Task: estimate the DFT (r2SCAN) result for GaZn2RbS4 (space group C2/c).
Answer: theoretical density 3.72 g/cc, signed distance to the hull of all other phases (positive above) 0 meV atom⁻¹ and energy of cohesion 3.41 eV atom⁻¹

Task: estimate the DFT (r2SCAN) result for Cs2K2Ge4Ta2O15 (space group C2).
Answer: K_0 49 GPa

Task: estimate the DFT (r2SCAN) result for Cr8K5S16 (space group R-3m) (remark: the magnetic order is undecided).
Answer: site magnetic moment (max.) 2.73 Bohr magnetons, magnetic polarization J 0.38 T, absolute value of the spin polarization at E_F 100 % and energy of the lowest non-ferromagnetic order relative to the ferromagnetic state 0.0 meV per magnetic atom

Task: estimate the r2SCANh result for Ti7AcBaRb31O32 (space group P1).
Answer: E_form -2.20 eV atom⁻¹

Q: What does DFT (r2SCAN) give for Ru4Ta7Ba (space group P4/nmm)?
A: The atomic volume is 20.2 A^3/atom.

Q: What does r2SCAN+rVV10 give for AgScTe2 (space group I-42d)?
A: The atomic volume is 33.5 A^3/atom.

Q: What does DFT (r2SCAN) give for Os16CsSi14Sb2 (space group Pmn21)?
A: The theoretical density is 11.81 g/cc, the signed distance to the hull of all other phases (positive above) is 151 meV atom⁻¹, the energy of cohesion is 6.30 eV atom⁻¹ and the D(E_F) is 0.29 per eV per atom.

Task: estimate the DFT (r2SCAN) result for Al5Pt2Ir7Zr3Ba2 (space group P4mm).
Answer: magnetization M 0.00 μB per atom